{"formula": "K₂CuVSe₄", "sg": "#70", "case": "temperature: 300, doping: 20", "xc": "r²SCAN with spin-orbit coupling", "conductivity mass with 10²⁰ electrons per cm³ at 300 K [mₑ]": 2.89, "peak power factor with electrons at 300 K for 10 fs [μW/(cm K²)]": 9.5, "peak power factor with electrons at 300 K for 10 fs along the best axis [μW/(cm K²)]": 17.0, "conductivity mass with 10²⁰ holes per cm³ at 300 K [mₑ]": 1.79, "peak power factor with holes at 300 K for 10 fs [μW/(cm K²)]": 11.5, "peak power factor with holes at 300 K for 10 fs along the best axis [μW/(cm K²)]": 31.0}
{"formula": "telluronevskite (Bi₃TeSe₂)", "sg": "#164", "case": "temperature: 300, doping: 20", "xc": "r²SCAN with spin-orbit coupling", "conductivity mass with 10²⁰ electrons per cm³ at 300 K [mₑ]": 0.26, "peak power factor with electrons at 300 K for 10 fs [μW/(cm K²)]": 9.8, "peak power factor with electrons at 300 K for 10 fs along the best axis [μW/(cm K²)]": 13.0, "conductivity mass with 10²⁰ holes per cm³ at 300 K [mₑ]": 0.33, "peak power factor with holes at 300 K for 10 fs [μW/(cm K²)]": 10.7, "peak power factor with holes at 300 K for 10 fs along the best axis [μW/(cm K²)]": 15.9}